Relaxed structures from a DFT study of C on Si's site near the interface of SiO2 on 4H-SiC(11-20)

They can include metastable forms and reference structures, such as a clean host or a free molecule. Learned potentials proposed many of the starting structures, and made any amorphous part.

A periodic cell (C81H4O57Si105, charge -2), relaxed in r2SCAN:
247
Lattice="10.6618 0 0 0 10.0772 0 0.455 0.5969 26.1351" pbc="T T T"
C 8.103 2.116 0.525
Si 2.805 0.156 0.627
C 2.823 2.081 0.586
C 6.418 9.521 0.622
Si 8.119 0.212 0.722
Si 4.571 5.189 0.731
C 4.551 7.079 0.658
C 10.048 7.223 0.74
Si 6.344 7.624 0.672
Si 1.018 2.635 0.775
Si 6.329 2.726 0.781
C 0.933 4.532 0.78
C 6.338 4.598 0.825
Si 9.92 5.352 0.796
C 1.085 9.515 0.756
Si 1.175 7.67 0.892
Si 0.126 0.171 2.233
Si 5.447 0.151 2.176
Si 3.696 2.671 2.198
Si 9.02 2.731 2.152
C 3.686 4.554 2.243
C 7.269 7.109 2.224
Si 9.046 7.771 2.244
C 3.674 9.618 2.195
C 9.014 9.659 2.229
C 5.461 2.04 2.263
C 0.119 2.056 2.261
C 9.027 4.622 2.272
Si 1.911 5.162 2.299
Si 7.249 5.224 2.328
Si 3.719 7.713 2.259
C 1.982 7.033 2.369
C 2.794 2.061 3.741
C 8.133 2.088 3.721
C 6.356 9.617 3.728
Si 2.801 0.169 3.76
Si 8.127 0.195 3.771
Si 1.012 2.681 3.806
Si 6.351 2.684 3.802
C 1.018 4.562 3.819
C 6.352 4.574 3.828
Si 4.579 5.2 3.801
Si 9.91 5.212 3.823
C 4.611 7.1 3.774
C 9.914 7.115 3.783
Si 1.036 7.718 3.834
Si 6.378 7.732 3.781
C 1.027 9.609 3.763
Si 0.131 0.167 5.321
Si 5.463 0.171 5.304
C 0.129 2.057 5.325
C 5.466 2.064 5.325
Si 3.687 2.688 5.31
Si 9.017 2.694 5.31
C 3.695 4.576 5.323
C 9.02 4.58 5.335
C 1.921 7.097 5.346
C 7.25 7.106 5.315
Si 3.699 7.723 5.323
Si 9.021 7.731 5.331
C 3.687 9.614 5.292
C 9.011 9.623 5.3
Si 1.917 5.198 5.355
Si 7.243 5.208 5.375
Si 2.795 0.174 6.849
C 2.799 2.065 6.836
C 8.127 2.062 6.838
C 4.582 7.102 6.843
C 1.018 9.612 6.847
C 6.347 9.618 6.838
Si 8.125 0.171 6.856
Si 1.02 2.687 6.878
Si 6.354 2.697 6.886
C 1.026 4.571 6.868
C 6.363 4.582 6.907
Si 4.586 5.203 6.891
Si 9.913 5.202 6.886
C 9.908 7.101 6.851
Si 1.021 7.721 6.88
Si 6.356 7.725 6.866
C 5.47 2.086 8.415
C 10.788 2.054 8.402
Si 3.69 2.707 8.395
Si 9.011 2.688 8.407
C 3.704 4.584 8.402
C 9.033 4.568 8.394
Si 1.938 5.194 8.413
C 1.907 7.095 8.392
C 7.242 7.102 8.388
Si 3.675 7.726 8.381
Si 9.016 7.713 8.405
C 3.679 9.618 8.372
C 9.009 9.606 8.379
Si 10.782 10.24 8.401
Si 5.457 10.26 8.398
Si 7.262 5.204 8.486
C 2.786 2.046 9.896
C 8.129 2.045 9.932
C 1.056 4.561 9.916
C 4.551 7.113 9.889
C 9.911 7.065 9.909
Si 1.007 7.704 9.937
Si 6.321 7.712 9.924
C 1.003 9.594 9.926
C 6.336 9.607 9.92
Si 2.776 10.239 9.921
Si 8.116 10.231 9.933
Si 1.013 2.679 9.963
Si 6.377 2.739 9.978
Si 4.633 5.234 10.02
Si 9.922 5.159 9.961
C 6.385 4.633 10.052
Si 3.659 2.676 11.432
C 9.197 4.516 11.448
C 6.498 5.43 11.419
C 7.118 6.9 11.424
Si 3.679 7.714 11.429
C 8.967 9.53 11.449
C 10.78 2.014 11.507
C 5.438 2.064 11.475
Si 9.029 2.735 11.456
C 3.656 4.538 11.456
Si 1.915 5.182 11.477
C 1.91 7.086 11.458
Si 8.969 7.575 11.454
C 3.662 9.603 11.454
Si 10.756 10.206 11.475
Si 5.431 10.256 11.453
C 6.383 4.653 12.815
C 2.732 2.018 12.912
Si 4.61 5.186 12.921
Si 9.954 5.176 12.918
C 4.595 7.054 12.913
Si 6.333 7.721 12.921
C 8.085 2.031 12.967
Si 1.014 2.711 13.049
Si 6.357 2.753 12.98
C 9.943 7.069 12.999
Si 1.047 7.715 13.007
C 0.987 9.59 13.015
C 6.291 9.617 12.973
Si 2.749 10.226 12.991
Si 8.071 10.21 12.965
C 1.103 4.607 13.07
Si 7.297 5.297 14.336
Si 3.569 2.603 14.419
Si 8.957 2.722 14.411
C 9.036 4.594 14.448
Si 3.833 7.683 14.407
C 5.37 2.07 14.536
C 2.055 7.199 14.543
C 7.249 7.158 14.461
Si 9.009 7.683 14.494
C 3.713 9.527 14.492
C 8.976 9.541 14.452
Si 10.679 10.205 14.502
C 10.706 2.021 14.576
C 3.718 4.495 14.582
Si 1.996 5.304 14.597
Si 5.448 10.235 14.556
H 8.481 9.914 15.356
H 2.885 2.057 15.609
O 6.439 4.956 15.699
O 4.752 7.262 15.743
O 0.946 5.056 15.831
O 9.672 6.916 15.845
O 3.039 9.479 15.822
O 6.198 9.463 15.82
O 8.433 2.326 15.948
O 5.435 2.672 15.894
Si 4.991 4.281 15.929
Si 9.994 5.304 15.875
Si 6.295 7.811 15.928
Si 1.76 8.405 15.942
O 0.537 9.466 15.875
O 0.324 2.416 15.994
Si 9.662 2.808 16.91
O 9.581 4.423 17.202
O 4.442 4.652 17.409
O 6.938 7.479 17.407
O 1.649 7.613 17.35
O 9.649 2.076 18.33
Si 1.731 7.798 18.934
Si 7.174 8.107 18.883
Si 4.588 4.302 18.956
O 8.614 8.87 18.97
O 3.305 8.055 19.227
O 5.874 9.044 19.151
O 4.002 2.848 19.279
O 6.143 4.321 19.379
O 0.639 8.923 19.367
O 3.759 10.455 19.608
O 1.411 6.476 19.832
Si 4.421 9.03 19.846
Si 9.322 2.121 19.897
O 3.781 5.348 19.873
Si 9.837 9.216 19.993
O 7.215 7.07 20.127
Si 3.323 1.762 20.227
O 1.726 1.979 20.244
O 7.775 2.446 20.197
O 9.699 0.67 20.458
O 10.189 3.213 20.717
Si 6.89 3.698 20.669
Si 2.493 5.709 20.77
Si 1.01 2.98 21.293
O 7.758 4.869 21.348
O 1.787 4.393 21.375
O 9.728 8.416 21.389
O 4.599 8.662 21.414
Si 7.189 6.358 21.576
O 3.733 1.798 21.79
O 5.819 3.262 21.777
O 3.033 6.611 22.012
O 5.669 6.371 22.153
Si 4.419 7.377 22.38
Si 5.005 2.216 22.674
O 8.115 7.013 22.729
O 1.022 2.314 22.78
Si 8.992 8.364 22.817
O 5.904 0.929 22.991
O 7.993 9.588 23.131
Si 7.195 0.668 23.932
O 8.079 2.032 23.932
O 4.411 7.894 23.907
O 4.527 2.897 24.044
O 10.041 3.772 24.048
O 10.134 8.286 23.968
Si 0.863 3.139 24.163
O 2.228 4.029 24.338
O 7.596 4.565 24.442
Si 8.646 3.306 24.76
Si 3.638 3.668 25.135
Si 3.966 8.349 25.385
Si 10.301 8.979 25.415
O 6.476 10.471 25.384
O 4.324 5.096 25.534
Si 7.769 5.793 25.521
O 7.451 7.417 25.469
O 0.966 9.956 25.526
O 3.871 9.989 25.48
O 9.146 10.115 25.527
O 0.766 2.454 25.63
H 6.018 2.891 25.745
O 9.381 5.649 25.686
O 2.473 7.745 25.7
H 1.913 5.528 26.046

A periodic cell (C81H4O57Si105, charge -2), relaxed in r2SCAN:
247
Lattice="10.6618 0 0 0 10.0772 0 0.455 0.5969 26.1351" pbc="T T T"
C 8.1 2.12 0.524
Si 2.803 0.159 0.628
C 2.821 2.084 0.588
C 6.416 9.525 0.62
Si 8.117 0.215 0.721
Si 4.569 5.193 0.734
C 4.549 7.083 0.66
C 10.046 7.227 0.74
Si 6.342 7.628 0.673
Si 1.016 2.64 0.779
Si 6.326 2.73 0.782
C 0.93 4.536 0.785
C 6.335 4.602 0.828
Si 9.917 5.356 0.799
C 1.083 9.519 0.757
Si 1.172 7.673 0.894
Si 0.124 0.175 2.234
Si 5.446 0.155 2.175
Si 3.694 2.674 2.2
Si 9.017 2.735 2.152
C 3.683 4.558 2.248
C 7.267 7.113 2.225
Si 9.044 7.776 2.244
C 3.671 9.622 2.196
C 9.011 9.663 2.229
C 5.459 2.044 2.263
C 0.117 2.06 2.264
C 9.025 4.626 2.276
Si 1.908 5.167 2.304
Si 7.246 5.229 2.332
Si 3.717 7.718 2.262
C 1.979 7.038 2.372
C 2.791 2.065 3.743
C 8.13 2.093 3.721
C 6.354 9.621 3.727
Si 2.799 0.172 3.762
Si 8.125 0.2 3.771
Si 1.009 2.685 3.81
Si 6.347 2.688 3.804
C 1.015 4.567 3.826
C 6.348 4.579 3.832
Si 4.576 5.204 3.805
Si 9.906 5.217 3.826
C 4.609 7.105 3.778
C 9.913 7.12 3.784
Si 1.034 7.723 3.837
Si 6.378 7.736 3.783
C 1.025 9.614 3.765
Si 0.129 0.172 5.324
Si 5.462 0.174 5.304
C 0.124 2.064 5.329
C 5.462 2.068 5.323
Si 3.684 2.689 5.313
Si 9.011 2.698 5.31
C 3.687 4.58 5.33
C 9.017 4.584 5.34
C 1.921 7.103 5.35
C 7.25 7.108 5.315
Si 3.699 7.729 5.327
Si 9.021 7.737 5.332
C 3.686 9.618 5.293
C 9.01 9.629 5.299
Si 1.913 5.207 5.362
Si 7.239 5.212 5.381
C 2.793 2.069 6.839
C 8.119 2.07 6.835
C 4.583 7.105 6.846
C 1.018 9.619 6.85
C 6.346 9.62 6.832
Si 2.796 0.174 6.854
Si 8.121 0.176 6.856
Si 1.017 2.691 6.883
Si 6.34 2.694 6.895
C 1.025 4.579 6.883
C 6.351 4.584 6.914
Si 4.58 5.21 6.891
Si 9.907 5.214 6.888
C 9.914 7.108 6.851
Si 1.026 7.729 6.885
Si 6.36 7.732 6.871
Si 5.454 0.192 8.392
C 5.456 2.073 8.409
C 10.782 2.068 8.403
Si 3.692 2.692 8.399
Si 9.004 2.688 8.399
C 3.704 4.58 8.421
C 9.012 4.578 8.395
Si 1.91 5.209 8.44
C 1.917 7.106 8.402
C 7.251 7.112 8.383
Si 3.698 7.727 8.398
Si 9.016 7.73 8.401
C 3.679 9.616 8.376
C 9.011 9.613 8.373
Si 10.781 10.252 8.403
Si 7.245 5.22 8.49
C 8.126 2.029 9.893
C 2.77 2.062 9.902
C 4.595 7.105 9.902
C 9.912 7.111 9.916
Si 1.013 7.73 9.938
C 1.007 9.624 9.931
C 6.328 9.636 9.899
Si 2.782 10.246 9.924
Si 8.114 10.238 9.923
Si 0.988 2.695 9.971
Si 6.387 2.708 10.024
C 0.981 4.582 9.959
Si 4.649 5.213 9.971
Si 9.835 5.217 9.964
Si 6.391 7.733 9.962
C 6.438 4.566 10.07
Si 3.663 2.674 11.433
C 7.246 4.387 11.441
C 3.684 4.559 11.447
C 8.85 4.56 11.44
C 7.284 7.263 11.427
Si 3.702 7.71 11.424
Si 8.994 7.746 11.45
C 9.026 9.644 11.45
C 5.412 2.037 11.491
C 10.743 2.09 11.511
Si 8.901 2.705 11.459
Si 1.916 5.21 11.47
C 1.922 7.103 11.453
C 3.666 9.596 11.453
Si 5.436 10.243 11.458
Si 10.77 10.282 11.476
C 6.46 4.538 12.825
C 2.717 2.032 12.907
Si 4.663 5.16 12.927
Si 9.874 5.235 12.908
C 4.654 7.035 12.881
Si 6.407 7.741 12.89
C 8.077 2.008 13.016
Si 0.995 2.725 13.043
Si 6.34 2.675 13.007
C 1.039 4.62 13.016
C 9.944 7.116 12.988
Si 1.053 7.741 12.996
C 0.993 9.618 13.009
C 6.285 9.644 13.005
Si 2.758 10.229 12.987
Si 8.073 10.213 12.979
Si 7.295 5.301 14.341
Si 3.564 2.591 14.417
Si 8.959 2.722 14.427
C 9.032 4.604 14.449
Si 3.863 7.666 14.373
C 3.74 4.496 14.533
Si 1.982 5.32 14.548
C 2.072 7.201 14.515
C 7.262 7.158 14.47
Si 9.014 7.697 14.5
C 3.72 9.51 14.479
C 8.984 9.547 14.465
Si 10.687 10.212 14.505
C 5.342 2.029 14.577
C 10.707 2.032 14.584
Si 5.444 10.223 14.578
H 8.483 9.923 15.364
H 2.84 2.115 15.613
O 6.43 4.958 15.697
O 4.757 7.244 15.725
O 0.961 5.047 15.795
O 9.702 6.925 15.84
O 6.192 9.449 15.842
O 3.054 9.463 15.81
O 5.41 2.677 15.916
Si 4.984 4.283 15.926
Si 10.011 5.315 15.867
Si 6.298 7.799 15.926
Si 1.777 8.397 15.93
O 0.557 9.463 15.867
O 0.334 2.422 16.001
O 8.439 2.353 15.969
Si 9.679 2.824 16.921
O 9.61 4.442 17.2
O 1.656 7.603 17.338
O 4.417 4.667 17.396
O 6.928 7.458 17.412
O 9.67 2.098 18.342
Si 4.572 4.31 18.944
Si 1.723 7.798 18.923
Si 7.163 8.102 18.879
O 8.603 8.866 18.964
O 5.865 9.042 19.145
O 3.292 8.066 19.227
O 3.973 2.86 19.266
O 6.129 4.316 19.364
O 0.625 8.918 19.351
O 3.764 10.466 19.607
O 1.405 6.477 19.825
Si 4.415 9.035 19.843
Si 9.32 2.124 19.904
O 3.777 5.359 19.867
Si 9.827 9.212 19.985
O 7.205 7.074 20.13
Si 3.315 1.769 20.223
O 1.716 1.974 20.249
O 7.771 2.452 20.186
O 9.687 0.666 20.452
O 10.181 3.209 20.74
Si 6.88 3.702 20.656
Si 2.487 5.713 20.765
Si 1.008 2.98 21.299
O 7.748 4.872 21.337
O 1.785 4.394 21.369
O 9.723 8.416 21.384
O 4.593 8.664 21.411
Si 7.181 6.36 21.577
O 3.728 1.81 21.785
O 5.815 3.266 21.769
O 3.026 6.615 22.008
O 5.662 6.373 22.156
Si 4.411 7.38 22.378
Si 5.001 2.223 22.67
O 8.111 7.014 22.727
O 1.027 2.317 22.788
Si 8.988 8.366 22.814
O 5.899 0.936 22.988
O 7.988 9.591 23.127
Si 7.19 0.671 23.928
O 8.075 2.036 23.931
O 4.403 7.897 23.906
O 4.525 2.907 24.041
O 10.039 3.773 24.048
O 10.129 8.29 23.965
Si 0.861 3.144 24.168
O 2.225 4.036 24.343
O 7.594 4.569 24.443
Si 8.643 3.308 24.761
Si 3.636 3.672 25.136
Si 3.962 8.352 25.385
Si 10.299 8.982 25.413
O 6.474 10.472 25.381
O 4.322 5.1 25.538
Si 7.767 5.796 25.523
O 7.448 7.42 25.47
O 0.963 9.96 25.527
O 3.869 9.992 25.481
O 9.144 10.118 25.525
O 0.764 2.459 25.635
H 6.015 2.895 25.746
O 9.378 5.651 25.689
O 2.471 7.748 25.703
H 1.912 5.533 26.053

A periodic cell (C81H4O57Si105, charge -1, net moment 1 μB), relaxed in r2SCAN:
247
Lattice="10.6618 0 0 0 10.0772 0 0.455 0.5969 26.1351" pbc="T T T"
C 8.094 2.111 0.518
Si 2.796 0.151 0.624
C 2.815 2.074 0.58
C 6.409 9.515 0.613
Si 8.11 0.207 0.715
Si 4.561 5.184 0.719
C 4.543 7.073 0.659
C 10.041 7.217 0.739
Si 6.335 7.619 0.662
Si 1.01 2.629 0.769
Si 6.319 2.72 0.766
C 0.922 4.525 0.775
C 6.326 4.592 0.805
Si 9.91 5.347 0.786
C 1.078 9.509 0.757
Si 1.166 7.664 0.891
Si 9.009 2.725 2.141
Si 5.439 0.144 2.165
Si 0.117 0.166 2.229
C 5.451 2.031 2.25
Si 3.686 2.663 2.186
C 3.672 4.546 2.233
C 7.26 7.102 2.216
Si 9.036 7.765 2.238
C 3.665 9.61 2.194
C 9.004 9.653 2.227
C 0.109 2.05 2.258
C 9.015 4.615 2.264
Si 1.899 5.156 2.291
Si 7.236 5.217 2.303
Si 3.71 7.706 2.255
C 1.972 7.027 2.371
C 2.782 2.052 3.735
C 8.122 2.082 3.718
C 6.348 9.607 3.723
Si 2.792 0.16 3.754
Si 8.118 0.188 3.764
Si 1 2.674 3.798
Si 6.338 2.675 3.783
C 1.003 4.555 3.815
C 6.335 4.564 3.795
Si 4.564 5.19 3.783
Si 9.896 5.206 3.811
C 4.601 7.091 3.774
C 9.905 7.109 3.783
Si 1.026 7.712 3.83
Si 6.37 7.723 3.77
C 1.018 9.602 3.765
Si 0.123 0.162 5.316
Si 5.456 0.155 5.294
C 5.452 2.047 5.308
C 0.116 2.052 5.324
Si 3.674 2.674 5.296
Si 9.003 2.688 5.3
C 3.67 4.564 5.309
C 9.002 4.574 5.328
Si 1.897 5.194 5.346
Si 7.223 5.194 5.329
C 1.911 7.092 5.35
C 7.243 7.093 5.307
Si 3.691 7.713 5.318
Si 9.011 7.725 5.324
C 3.679 9.602 5.293
C 9.004 9.618 5.301
Si 2.793 0.159 6.845
C 2.781 2.052 6.83
C 8.115 2.06 6.84
C 6.337 4.563 6.833
C 4.576 7.088 6.843
C 6.347 9.595 6.832
Si 8.118 0.166 6.851
Si 1.005 2.683 6.869
Si 6.331 2.676 6.861
C 0.994 4.571 6.869
Si 4.561 5.188 6.859
Si 9.884 5.203 6.874
C 9.903 7.102 6.858
Si 1.018 7.721 6.878
Si 6.355 7.708 6.858
C 1.012 9.611 6.853
C 5.445 2.018 8.386
C 10.779 2.067 8.41
Si 3.675 2.68 8.374
Si 8.999 2.692 8.4
C 3.638 4.567 8.377
C 9 4.575 8.401
Si 1.878 5.202 8.413
Si 7.204 5.172 8.415
C 1.908 7.101 8.405
C 7.251 7.078 8.381
Si 3.693 7.71 8.388
Si 9.011 7.725 8.398
C 3.677 9.598 8.382
C 9.008 9.617 8.387
Si 5.462 10.21 8.393
Si 10.783 10.251 8.399
C 6.284 4.534 9.817
C 2.778 2.067 9.908
C 8.107 2.068 9.934
Si 6.331 2.735 9.918
Si 4.608 5.174 9.9
C 4.59 7.078 9.902
C 9.918 7.12 9.933
Si 1.029 7.737 9.941
C 1.009 9.634 9.942
C 6.363 9.557 9.944
Si 8.116 10.246 9.932
Si 2.791 10.25 9.923
Si 0.999 2.706 9.96
C 0.98 4.591 9.971
Si 9.84 5.231 9.96
Si 6.392 7.616 9.959
Si 3.685 2.697 11.428
C 3.707 4.575 11.449
Si 3.723 7.723 11.422
C 5.459 2.075 11.475
C 10.746 2.127 11.523
Si 8.956 2.759 11.471
C 8.889 4.689 11.537
Si 1.941 5.223 11.479
C 7.351 6.926 11.543
C 1.942 7.12 11.465
Si 9.067 7.726 11.494
C 3.691 9.616 11.456
C 9.007 9.62 11.468
Si 5.463 10.257 11.455
Si 10.773 10.285 11.482
C 7.509 5.379 11.853
C 2.745 2.059 12.91
C 6.542 4.692 12.915
Si 4.689 5.197 12.935
C 4.682 7.069 12.896
C 8.102 2.07 13.011
Si 6.378 2.769 12.985
Si 9.964 5.265 12.998
C 9.992 7.143 13.037
Si 6.429 7.737 12.974
Si 1.099 7.772 13.016
C 6.335 9.633 12.985
C 1.015 9.651 13.014
Si 8.102 10.25 12.996
Si 2.783 10.26 12.986
Si 1.029 2.754 13.065
C 1.104 4.646 13.06
Si 3.604 2.637 14.41
Si 3.893 7.711 14.392
C 5.395 2.098 14.529
Si 8.995 2.762 14.456
C 9.086 4.637 14.517
Si 7.344 5.343 14.495
C 2.113 7.24 14.533
C 7.298 7.199 14.542
C 3.752 9.558 14.479
C 9.013 9.591 14.485
Si 10.721 10.248 14.518
C 10.74 2.063 14.596
C 3.799 4.536 14.55
Si 2.043 5.356 14.584
Si 9.057 7.735 14.554
Si 5.482 10.263 14.56
H 8.522 9.976 15.386
H 2.915 2.141 15.619
O 4.785 7.302 15.742
O 1.027 5.085 15.834
O 3.091 9.516 15.809
O 6.216 9.517 15.841
O 5.497 2.714 15.868
O 6.476 5.021 15.852
Si 10.077 5.34 15.932
O 9.751 6.951 15.879
O 0.591 9.495 15.872
O 8.477 2.375 15.987
O 0.369 2.453 16.008
Si 5.027 4.31 15.967
Si 6.317 7.868 15.978
Si 1.819 8.44 15.954
Si 9.718 2.836 16.952
O 9.672 4.454 17.249
O 1.695 7.643 17.349
O 4.385 4.631 17.411
O 6.939 7.531 17.449
O 9.697 2.085 18.353
Si 1.755 7.803 18.946
Si 7.174 8.157 18.929
Si 4.569 4.275 18.963
O 8.623 8.898 18.99
O 3.337 8.021 19.24
O 5.873 9.101 19.178
O 4.032 2.796 19.254
O 6.131 4.323 19.357
O 0.655 8.926 19.369
O 3.679 10.423 19.627
O 1.412 6.473 19.819
Si 9.329 2.125 19.918
O 3.75 5.292 19.894
Si 4.416 9.035 19.87
Si 9.857 9.224 20.011
Si 3.308 1.759 20.227
O 1.721 2.034 20.233
O 7.774 2.451 20.165
O 7.201 7.105 20.152
O 9.717 0.678 20.478
Si 6.885 3.7 20.648
O 10.171 3.225 20.745
Si 2.475 5.708 20.785
Si 0.997 2.998 21.311
O 7.751 4.875 21.321
O 1.744 4.423 21.419
O 9.739 8.411 21.395
O 4.61 8.666 21.432
Si 7.183 6.357 21.586
O 3.728 1.803 21.784
O 5.82 3.258 21.758
O 3.03 6.624 22.006
O 5.664 6.362 22.161
Si 4.419 7.374 22.388
Si 5.005 2.217 22.664
O 8.12 7.001 22.734
O 1.02 2.301 22.783
Si 8.993 8.356 22.82
O 5.901 0.928 22.98
O 7.989 9.578 23.125
Si 7.19 0.661 23.922
O 8.077 2.023 23.925
O 4.41 7.884 23.915
O 4.528 2.901 24.034
O 10.038 3.766 24.043
O 10.134 8.278 23.97
Si 0.856 3.128 24.164
O 2.22 4.018 24.338
O 7.591 4.558 24.426
Si 8.641 3.3 24.749
Si 3.632 3.662 25.126
Si 3.957 8.344 25.387
Si 10.296 8.974 25.414
O 6.47 10.466 25.376
O 4.31 5.092 25.527
Si 7.759 5.789 25.502
O 7.44 7.414 25.46
O 0.961 9.951 25.529
O 3.865 9.984 25.48
O 9.141 10.109 25.524
O 0.754 2.444 25.631
H 6.009 2.879 25.733
O 9.37 5.646 25.677
O 2.466 7.738 25.703
H 1.905 5.521 26.042

A periodic cell (C81H4O57Si105, charge -1, net moment 1 μB), relaxed in r2SCAN:
247
Lattice="10.6618 0 0 0 10.0772 0 0.455 0.5969 26.1351" pbc="T T T"
C 8.101 2.117 0.525
Si 2.803 0.158 0.623
C 2.822 2.082 0.586
C 6.416 9.522 0.62
Si 8.117 0.213 0.718
Si 4.57 5.191 0.727
C 4.55 7.08 0.659
C 10.047 7.224 0.74
Si 6.342 7.626 0.669
Si 1.017 2.636 0.771
Si 6.328 2.727 0.779
C 0.931 4.533 0.78
C 6.336 4.599 0.826
Si 9.918 5.354 0.792
C 1.084 9.516 0.756
Si 1.173 7.671 0.889
Si 9.018 2.732 2.146
Si 0.124 0.173 2.228
Si 5.446 0.153 2.171
Si 3.695 2.671 2.193
C 3.684 4.555 2.243
C 7.267 7.11 2.225
Si 9.044 7.773 2.24
C 3.672 9.619 2.195
C 9.011 9.66 2.23
C 5.46 2.041 2.265
C 0.117 2.057 2.261
C 9.025 4.623 2.273
Si 1.909 5.164 2.294
Si 7.247 5.226 2.325
Si 3.716 7.715 2.255
C 1.979 7.035 2.37
C 2.793 2.062 3.742
C 8.131 2.09 3.723
C 6.354 9.619 3.729
Si 2.798 0.169 3.754
Si 8.125 0.197 3.766
Si 1.01 2.682 3.801
Si 6.349 2.685 3.798
C 1.016 4.563 3.819
C 6.349 4.576 3.831
Si 4.577 5.201 3.794
Si 9.907 5.214 3.818
C 4.608 7.102 3.776
C 9.912 7.116 3.785
Si 1.033 7.72 3.829
Si 6.376 7.734 3.775
C 1.025 9.61 3.764
Si 0.13 0.168 5.316
Si 5.462 0.172 5.298
C 0.127 2.058 5.326
C 5.464 2.066 5.327
Si 3.684 2.687 5.303
Si 9.015 2.694 5.304
C 3.689 4.576 5.323
C 9.017 4.581 5.337
Si 1.912 5.202 5.348
C 1.918 7.099 5.347
C 7.248 7.107 5.316
Si 3.696 7.725 5.316
Si 9.02 7.734 5.326
C 3.686 9.615 5.293
C 9.01 9.625 5.301
Si 7.242 5.21 5.37
Si 2.794 0.17 6.844
C 2.796 2.063 6.836
C 8.125 2.065 6.84
C 4.58 7.103 6.844
C 1.016 9.614 6.849
C 6.346 9.621 6.84
Si 8.124 0.173 6.851
Si 1.015 2.685 6.873
Si 6.353 2.695 6.881
C 1.021 4.572 6.87
C 6.359 4.582 6.913
Si 4.584 5.207 6.872
Si 9.905 5.205 6.882
C 9.907 7.103 6.854
Si 1.02 7.724 6.875
Si 6.354 7.73 6.858
C 5.47 2.089 8.422
C 10.785 2.058 8.405
Si 3.684 2.69 8.387
Si 9.008 2.688 8.401
C 3.696 4.574 8.388
C 9.021 4.571 8.402
Si 1.922 5.198 8.407
C 1.909 7.097 8.394
C 7.242 7.109 8.387
Si 3.678 7.728 8.377
Si 9.018 7.721 8.4
C 3.68 9.618 8.376
C 9.007 9.612 8.382
Si 10.782 10.243 8.398
Si 5.46 10.255 8.398
Si 7.257 5.219 8.479
C 2.785 2.049 9.9
C 8.12 2.056 9.933
C 1.051 4.564 9.923
Si 4.571 5.213 9.945
C 4.555 7.101 9.893
C 9.912 7.074 9.912
Si 1.011 7.711 9.934
Si 6.331 7.701 9.922
C 1.003 9.6 9.927
C 6.337 9.599 9.927
Si 2.777 10.238 9.921
Si 8.113 10.235 9.93
Si 1.009 2.679 9.96
Si 6.367 2.736 9.987
Si 9.918 5.169 9.956
C 6.373 4.667 10.091
Si 3.659 2.677 11.433
C 9.169 4.527 11.45
C 6.81 5.35 11.437
C 7.164 6.901 11.43
Si 3.678 7.713 11.428
C 10.776 2.026 11.509
C 5.435 2.062 11.481
Si 9.025 2.73 11.458
C 3.672 4.555 11.454
Si 1.914 5.192 11.476
C 1.912 7.091 11.459
Si 8.992 7.608 11.455
C 8.97 9.545 11.451
C 3.664 9.601 11.455
Si 5.432 10.249 11.454
Si 10.76 10.214 11.475
C 6.394 4.674 12.8
C 2.731 2.023 12.91
Si 9.954 5.186 12.925
C 4.606 7.041 12.904
Si 6.347 7.71 12.93
C 8.083 2.038 12.973
Si 6.356 2.747 12.981
Si 4.581 5.17 12.973
C 9.945 7.079 12.999
Si 1.052 7.723 13.009
C 0.989 9.597 13.014
C 6.296 9.609 12.971
Si 2.75 10.226 12.99
Si 8.073 10.214 12.972
Si 1.012 2.713 13.053
C 1.101 4.609 13.065
Si 3.569 2.591 14.421
Si 8.961 2.724 14.42
C 9.035 4.597 14.448
Si 7.304 5.308 14.353
Si 3.84 7.683 14.404
C 5.371 2.069 14.535
C 2.062 7.2 14.539
C 7.254 7.162 14.471
Si 9.014 7.69 14.504
C 3.716 9.528 14.487
C 8.979 9.547 14.458
Si 10.685 10.209 14.508
C 10.709 2.026 14.58
C 3.724 4.489 14.582
Si 1.988 5.311 14.596
Si 5.453 10.229 14.557
H 8.487 9.92 15.363
H 2.88 2.061 15.613
O 6.438 4.941 15.693
O 4.758 7.258 15.734
O 0.947 5.053 15.826
O 9.68 6.917 15.845
O 3.05 9.474 15.816
O 6.199 9.465 15.82
O 5.43 2.661 15.894
Si 4.994 4.269 15.947
Si 9.995 5.305 15.884
Si 6.297 7.815 15.942
O 0.547 9.465 15.871
O 8.435 2.329 15.95
O 0.325 2.42 15.994
Si 1.769 8.404 15.952
Si 9.663 2.804 16.922
O 9.58 4.422 17.202
O 1.653 7.607 17.349
O 4.435 4.646 17.41
O 6.94 7.472 17.409
O 9.654 2.071 18.335
Si 1.728 7.798 18.941
Si 7.173 8.102 18.893
Si 4.579 4.302 18.968
O 8.611 8.865 18.966
O 5.869 9.035 19.143
O 3.299 8.065 19.224
O 3.977 2.855 19.279
O 6.138 4.313 19.375
O 0.631 8.921 19.357
O 3.775 10.462 19.609
O 1.408 6.475 19.834
Si 4.421 9.031 19.849
Si 9.32 2.115 19.905
O 3.779 5.362 19.869
Si 9.833 9.21 19.995
O 7.213 7.064 20.131
Si 3.317 1.76 20.232
O 1.718 1.963 20.247
O 7.772 2.443 20.188
O 9.692 0.663 20.461
O 10.187 3.208 20.719
Si 6.886 3.693 20.668
Si 2.49 5.707 20.774
Si 1.009 2.973 21.294
O 7.755 4.863 21.347
O 1.791 4.384 21.367
O 9.724 8.406 21.386
O 4.601 8.656 21.413
Si 7.186 6.35 21.582
O 3.725 1.8 21.794
O 5.814 3.257 21.772
O 3.03 6.609 22.015
O 5.666 6.364 22.155
Si 4.417 7.372 22.381
Si 5.001 2.213 22.674
O 8.112 7.007 22.733
O 1.019 2.311 22.783
Si 8.99 8.358 22.817
O 5.899 0.924 22.989
O 7.992 9.584 23.13
Si 7.191 0.664 23.927
O 8.074 2.03 23.932
O 4.412 7.891 23.908
O 4.53 2.897 24.046
O 10.039 3.772 24.048
O 10.133 8.283 23.966
Si 0.86 3.137 24.163
O 2.225 4.027 24.34
O 7.591 4.564 24.443
Si 8.643 3.305 24.755
Si 3.636 3.669 25.131
Si 3.964 8.349 25.381
Si 10.3 8.979 25.41
O 6.474 10.469 25.383
O 4.32 5.096 25.535
Si 7.767 5.794 25.518
O 7.449 7.417 25.47
O 0.966 9.955 25.527
O 3.87 9.989 25.48
O 9.147 10.115 25.527
O 0.763 2.453 25.632
H 6.013 2.887 25.748
O 9.378 5.648 25.686
O 2.473 7.744 25.702
H 1.911 5.529 26.045
